hybrid DFT (HSE06) gives OsW₂Te₄ [#2] a heat of formation of -0.19 eV/atom.
hybrid DFT (HSE06) predicts that CrNbHfN₃ [#12] (remark: not the ground state; doubtful) has a heat of formation of -1.17 eV/atom.
GAM predicts that IrBaSbO₆ [#149] (remark: doubtful: it includes the strain energy of another functional's geometry) has a heat of formation of -1.36 eV/atom.
DFT (r2SCAN) gives Sn₈Pb₂SeSTe₈ [#65] (remark: doubtful) a heat of formation of -0.36 eV/atom.
In the lab, LaAsO4 (P21/c) shows a formation enthalpy of -1556.9 kJ/mol (298 K). hybrid DFT (HSE06) gives monazite-type LaAsO4 [P21/c] a heat of formation of -2.50 eV/atom.
In experiments on TiO2 (rutile, P42/mnm), the formation enthalpy is -220.1 kcal/mol, or -3.181 eV/atom. DFT (LDA) predicts that baddeleyite TiO₂ (remark: doubtful: it includes the strain energy of another functional's geometry) has a heat of formation of -3.41 eV/atom.
r2SCAN+D3(BJ) predicts that a freestanding sheet of Mo₂TaSe₆ [#8] (1-layer) has a heat of formation of -0.71 eV/atom.
rev-vdW-DF2 predicts that RhTaGe [#62] (remark: doubtful: it includes the strain energy of another functional's geometry) has a heat of formation of -0.52 eV/atom.
DFT (LDA) gives NiSr₃ [#182] (remark: doubtful: it includes the strain energy of another functional's geometry) a heat of formation of 0.03 eV/atom.
r2SCAN+D3(BJ)-ATM predicts that ordered Mg₀.₅Zn₀.₅S [#62] (remark: doubtful: it includes the strain energy of another functional's geometry) has a heat of formation of -1.30 eV/atom.
DFT (LDA) predicts that SrInGaO4 [Imma] (remark: doubtful: it includes the strain energy of another functional's geometry) has a heat of formation of -2.29 eV/atom.
DFT (r2SCAN) predicts that SnMg₆O₈ [#225] has a heat of formation of -2.69 eV/atom.
DFT (r2SCAN) predicts that Zr₃S₂Te₂Se₂ [#1] (remark: doubtful: it includes the strain energy of another functional's geometry) has a heat of formation of -1.47 eV/atom.
r2SCAN+SOC predicts that a freestanding sheet of PtSSe [#6] (1-layer) (remark: doubtful: it includes the strain energy of another functional's geometry) has a heat of formation of -0.44 eV/atom.
vdW-DF2 gives SnAg₅Sc₆ [#71] (remark: doubtful: it includes the strain energy of another functional's geometry) a heat of formation of -0.28 eV/atom.
DFT (r2SCAN) gives SnSrS₂ [#11] (remark: doubtful: it includes the strain energy of another functional's geometry) a heat of formation of -1.42 eV/atom.